With GGA-PBEsol, we obtain for the (010) face of Ag2HgGeS3Te in Cm, No. 8 (8.0 Å film) a surface energy of 0.27 J/m².
With r2SCAN+SOC, we obtain for the (100) face of W5Ag2 in C2/m, No. 12 (9.2 Å film) (remark: doubtful: it includes the strain energy of another functional's geometry) a surface energy of 1.56 J/m².
With HSE, we obtain for a thin film exposing the (11-20) face of Ho2CF2 (about 7 Å thick, with Y for the outermost Ho) an electron affinity of 1.50 eV.
Calculations on a neutral Ga-on-Ag antisite (Ga(Ag)) in LaAu4AgGa2 in R-3m, No. 166 (32-atom cell, from the pure elements) with r²SCAN (remark: doubtful) yield a defect formation energy of -0.20 eV.
Calculations on Sb substituting for Zn (site 1 of 8) in Zn2STe in P3m1 (1 in 24) with r2SCAN+D3(BJ)-ATM yield a net spin moment of the cell of 1 μB and a largest spin moment on one atom of 0.334 μB.
With DFT-LDA, we obtain for the (11-20) face of NiSnBi in R-3m, No. 166 (8.5 Å film) (remark: doubtful: it includes the strain energy of another functional's geometry) a surface energy of 1.02 J/m².
Calculations on C-site S (S(C)) (next to 2 Hf, 3 Ta and 1 V) in HfTa4VC4 in P2/m, No. 10 (1 in 16) with SCAN+rVV10 yield a density of states within about 0.4 eV of the Fermi level of 0.359 states/eV per atom.
Calculations on the (0001) face of Rh3Ga2Al2 in R-3m, No. 166 (13.5 Å film) with HISS+SOC (remark: doubtful) yield a work function of 4.68 eV.
Calculations on Pb2Si4CGe5 in R3 with HSE yield a calculated band gap of 0.00 eV.
With MACE-MPA-0+D3(BJ) (machine-learned potential), we obtain for a neutral Hf vacancy defect (v(Hf)) (site 3 of 3) in a sheet of ordered Hf0.75Zr0.25S0.5Se1.5 (36-atom cell, from the pure elements) a defect formation energy of 6.30 eV.
Calculations on a neutral K interstitial in K2P3 in Fddd (40-atom cell, P-rich) with HSE (remark: doubtful: it includes the strain energy of another functional's geometry) yield a defect formation energy of 2.59 eV.
With GGA-PBEsol, we obtain for Al-site Mg (Mg(Al)) (3-fold site) in BaSr4InAl5 in P-6m2, No. 187 (1 in 20) a density of states within about 0.4 eV of the Fermi level of 0.595 states/eV per atom.
With HSEsol, we obtain for Ge-site Ga (Ga(Ge)) (site 2 of 3) in ZrNi6Ge6 in P-31m, No. 162 (1 in 18) a density of states within about 0.4 eV of the Fermi level of 0.432 states/eV per atom.
With r²SCAN, we obtain for the (11-20) surface of KIrSe2 in R-3m (9.7 Å film) a mean distance to the nearest neighbour of 2.643 Å, a distance between the film's outermost nuclei of 8.869 Å and a shortest distance between two atoms of 2.376 Å.
With GGA-PBEsol, we obtain for Y2IrNiB2N2 in P-4m2, No. 115 a density of states within about 0.4 eV of the Fermi level of 0.281 states/eV per atom.
Calculations on a neutral Cu vacancy in ScHf2NiCu2Al3 in Amm2 (36-atom cell, from the pure elements) with r²SCAN yield a defect formation energy of 1.80 eV.